compound, case, method, remark, result
gaseous SiEt4, name: tetraethylsilane, PBE0-D3(BJ)//ωB97X-D3(BJ), not checked against measurements, IE_v 9.24 eV; AIE 8.45 eV
gaseous Hf(NMe2)2(OMe), name: bis(dimethylamido)(methoxo)hafnium, B2GP-PLYP-D3(BJ)//ωB97X-D3(BJ), not checked against measurements, IE_v 5.62 eV; AIE 5.39 eV; EA_vert 0.20 eV; adiabatic electron affinity EA_ad 0.24 eV; vertical detachment energy of the anion 0.39 eV
gaseous MoMeCl2, name: dichloro(methyl)molybdenum, CCSD(T)//ωB97X-D3(BJ), not checked against measurements, IE_v 8.57 eV; AIE 8.39 eV; EA_vert 1.44 eV; adiabatic electron affinity EA_ad 2.14 eV; vertical detachment energy of the anion 2.65 eV
gaseous PHCl2, name: dichlorophosphine, CCSD(T)//ωB97X-D3(BJ), -, IE_v 10.26 eV